crystal	space group	theory	result
filled skutterudite BaFe4Sb12	-	r2SCAN	maximum spin moment within an atomic sphere 1.48 μB; energy of the lowest competing magnetic order relative to the lowest altermagnetic order -22 meV per magnetic atom
La3Co2Ga2	Immm	r2SCAN	maximum spin moment within an atomic sphere 1.37 μB